Computed values

[r²SCAN molecular dynamics] (100) surface of TiN, initially bare, with 11.2 hydrogen atoms added per square nanometer, recoil ejection of NH3 from the surface, 0.71 nm² cell, 0 K, one simulation of a 1.129 eV kick along the outward normal to the whole NH₃ unit, which is anchored by 1 N-Ti bond and whose N sits 0.49 Å below the top atom (remark: may be off, as the trajectory didn't conserve energy well): atomic-sphere magnetic moment of the NH₃ group at t = 16.3 fs = 0.00 Bohr magnetons, atomic-sphere magnetic moment of the NH₃ group at t = 34.3 fs = 0.00 Bohr magnetons, atomic-sphere magnetic moment of the NH₃ group at t = 61.3 fs = 0.00 Bohr magnetons, atomic-sphere magnetic moment of the NH₃ group at t = 92.8 fs = 0.00 Bohr magnetons, atomic-sphere magnetic moment of the NH₃ group at t = 127.3 fs = 0.00 Bohr magnetons